1. ordered Mg0.25Hg0.5Zn0.25Te (Pmm2), -2% strain applied along the [001] axis: r2SCAN volume per atom 33.1 Å³ per atom
2. Zn8NbMn3 (P3m1), at 10 GPa: SOGGA near-Fermi-level density of states (DOS, window half-width ≈ 0.4 eV) 0.554 states/eV per atom, spin polarisation near the Fermi level -36.13 %, largest single-site spin moment (m_max) 3.235 Bohr magnetons
3. NiCo2Ru (Cm), +3% biaxial strain parallel to (010): PBEsol+DMFT calculated electronic band gap 0.00 eV
4. Pt2CoTi2Si4 (P-3m1): PBEsol volume per atom 15.4 Å³ per atom